{"compound": "ZnInGaSe2S2", "space_group": "C2", "method": "DFT (r2SCAN)", "rms displacement along one axis at 298 K (Zn) [Å]": 0.114, "rms displacement along one axis at 298 K (In) [Å]": 0.107, "rms displacement along one axis at 298 K (Ga) [Å]": 0.105, "rms displacement along one axis at 298 K (Se) [Å]": 0.104, "rms displacement along one axis at 298 K (S) [Å]": 0.106}
{"compound": "Ba2ScGaS5", "space_group": "Cmc2_1", "method": "r²SCAN+rVV10", "rms displacement along one axis at 298 K (Ba) [Å]": 0.100, "rms displacement along one axis at 298 K (Sc) [Å]": 0.092, "rms displacement along one axis at 298 K (Ga) [Å]": 0.098, "rms displacement along one axis at 298 K (S) [Å]": 0.098}
{"compound": "3R-NbS2", "space_group": "R3m", "method": "r²SCAN+rVV10", "rms displacement along one axis at 298 K (Nb) [Å]": 0.077, "rms displacement along one axis at 298 K (S) [Å]": 0.084}
{"compound": "Pd3Se2", "space_group": "R32", "method": "DFT (r2SCAN)", "rms displacement along one axis at 298 K (Pd) [Å]": 0.088, "rms displacement along one axis at 298 K (Se) [Å]": 0.083}